Computed values

Q: What does r2SCAN meta-GGA give for CsAs4F13 (space group I-4)?
A: The in-plane (ab) hole effective mass is 7.1 m₀ and the m_h* (∥ c) is 11 m₀.

Q: What does r²SCAN+rVV10 give for AlTe (space group C2/m, No. 12)?
A: The average volume per atom is 33.7 Å3/atom.

Q: What does r2SCAN meta-GGA give for LaNi₃Ga (space group Imma, No. 74)?
A: The interband part of Im ε(ω) at a photon energy of 3 eV is 11 and the interband part of Im ε(ω) at a photon energy of 5 eV is 6.9.

Task: estimate the r2SCAN meta-GGA result for La2YPd4Ge3 (space group P-4m2).
Answer: mean Bader effective charge Q_B of La 1.56 e, mean Bader effective charge Q_B of Y 1.59 e, mean Bader effective charge Q_B of Pd -0.87 e and mean Bader effective charge Q_B of Ge -0.40 e

Q: What does r2SCAN meta-GGA give for InAl₈ (space group I4/mmm, No. 139)?
A: The compression modulus is 83 GPa.

Q: What does r2SCAN meta-GGA give for Mn₂CoPtN (space group P4/mmm, No. 123)?
A: The formation energy from the elements is -0.47 eV per atom.

Q: What does GW (G0W0 from r²SCAN) give for NaNbS₆ (space group Cc, No. 9)?
A: The theoretical minimum direct band gap is 2.89 eV, the Z(VBM) is 0.75, the QP weight at the CBM is 0.75, the theoretical band gap with SOC is 2.82 eV and the theoretical min. direct gap (incl. SOC) is 2.88 eV.

Task: estimate the r2SCAN meta-GGA result for VWMo (space group C2/m, No. 12).
Answer: rigidity modulus 105 GPa, modulus of elasticity in tension 278 GPa, ν 0.32, volumetric mass density 12.3 g/cm^3, bulk modulus 263 GPa and universal anisotropy index A^U 0.38

Task: estimate the r2SCAN meta-GGA result for Ca₂Au₄Ga₃Ge (space group P4̄m2, No. 115).
Answer: EFG V_zz (Ca) 0.86 ×10²¹ V/m², Ca-site field-gradient asymmetry parameter 0.48, magnitude of the Ca quadrupole coupling constant 0.848 MHz, highest-frequency Ca NQR line 0.177 MHz, EFG V_zz (Ge) -5.33 ×10²¹ V/m² and Ge-site field-gradient asymmetry parameter 0.00

Q: What does r2SCAN meta-GGA give for ordered GeTe₀.₅S₀.₅ (space group P2₁/m, No. 11)?
A: The energy spacing of the two uppermost valence bands is 0.56 eV.

Task: estimate the r2SCAN meta-GGA result for MnFe₄ (space group I4/m, No. 87).
Answer: reflectivity at 450 nm 46 %, reflectivity at 550 nm 50 %, reflectivity at 633 nm 51 % and reflectivity at 650 nm 52 %

Task: estimate the r2SCAN meta-GGA result for YNiPt (space group Imma).
Answer: Y 4d orbital occupancy per atom 2.2, occupied Y 4d band centre relative to E_F -2.94 eV, Ni 3d orbital occupancy per atom 8.8, occupied Ni 3d band centre relative to E_F -1.68 eV, Pt 5d orbital occupancy per atom 8.9 and occupied Pt 5d band centre relative to E_F -3.94 eV

Q: What does r2SCAN meta-GGA give for LaPt2B (space group P6222)?
A: The average interband ε₂ between 800 and 2500 nm is 32.

Task: estimate the r2SCAN meta-GGA result for Ag₂Ga₃Sn (space group Cmcm, No. 63).
Answer: formation energy from the elements 0.11 eV per atom

Task: estimate the r²SCAN+rVV10 result for C₁₀H₉ClN₂O₆ (space group P1̄, No. 2).
Answer: E_above_hull 486 meV/atom, energy of cohesion 4.74 eV per atom and volumetric mass density 1.67 g/cm^3

Task: estimate the r²SCAN+rVV10 result for Rb₂Tb₂PuS₆ (space group C2/m, No. 12).
Answer: effective mass of holes in the b direction 1.4 m₀, hole effective mass along a 1.7 m₀ and hole effective mass m_h* normal to the (001) plane 14 m₀

Q: What does r2SCAN meta-GGA give for CrNi₃Ir (space group P2₁/m, No. 11)?
A: The theoretical band gap with SOC is 0.00 eV.

Task: estimate the r2SCAN meta-GGA result for La₄CoAu (space group C2/c, No. 15) (remark: elastically unstable).
Answer: stiffness coefficient c11 63.1 GPa, stiffness coefficient c12 28.1 GPa, stiffness coefficient c13 38.9 GPa, stiffness coefficient c22 61.4 GPa, stiffness coefficient c23 30.0 GPa and stiffness coefficient c33 63.0 GPa

Task: estimate the r2SCAN meta-GGA result for K₂ZnCr₂O₈·2H₂O (space group C2/c, No. 15).
Answer: minimum O–H interatomic distance 0.98 Å, minimum Cr–O interatomic distance 1.63 Å, minimum Zn–O interatomic distance 2.05 Å and minimum K–O interatomic distance 2.70 Å

Q: What does r2SCAN meta-GGA give for Au₁₀Zn₂Bi (space group Fmmm, No. 69)?
A: The magnitude of the Bi quadrupole coupling constant is 229 MHz and the highest-frequency Bi NQR line is 36.1 MHz.

Q: What does r2SCAN meta-GGA give for Mg₇Ga (space group I4/mmm, No. 139)?
A: The bandwidth of hyperbolic dispersion is 0.00 eV and the average interband ε₂ between 800 and 2500 nm is 71.

Q: What does r²SCAN+U give for LaVO₃ (space group Imma, No. 74)?
A: The largest on-site spin moment (sphere-integrated) is 1.49 μ_B and the energy of the most stable non-altermagnetic spin configuration with respect to the most stable altermagnetic one is -41 meV per magnetic atom.
Measurements on LaVO3 (phase not stated) find an ordered moment of 1.31 μB (for V, 4.2 K).

Task: estimate the r2SCAN meta-GGA result for Ba₂CeO₄ (space group I4/mmm, No. 139).
Answer: in-plane (ab) hole effective mass 8.9 m₀ and m_h* (∥ c) 4.1 m₀

Q: What does r2SCAN meta-GGA give for Ca₅Al₂Sb (space group I4/mcm, No. 140)?
A: The d_NN(Al–Al) is 2.62 Å, the minimum Ca–Al interatomic distance is 3.17 Å and the minimum Ca–Sb interatomic distance is 3.42 Å.